DFT results

[WC] TiCuZnSn intermetallic (Pmmm): density of states within about 0.2 eV of the Fermi energy = 0.433 states/eV per atom, average band velocity magnitude at EF = 4.690 10⁵ m/s
[HSE06 hybrid DFT] Ta4CuNi2 intermetallic (Cmmm): density of states within about 0.2 eV of the Fermi energy = 0.648 states/eV per atom